## GaAs, v(Ga)–Be(Ga) center, Cs-symmetric defect, net charge -1
HSE06 at r2SCAN's lattice results
remark: the ground state's spin is unsure
average Be–As bond length (4 bonds of the defect Be, 64-site supercell, single k-point): 2.281 Å